Simulation summary

Within ωB97M-V//PBE0-D3(BJ), the gas-phase reaction Cu(acac)(PH3) → Cu(acac) + PH3 (acac: acetylacetonato) (remark: this method missed its lab check) is found to have a Gibbs energy of reaction at 500 K and 1 bar of 57 kJ/mol and a Gibbs energy of reaction at 700 K and 1 bar of 28 kJ/mol.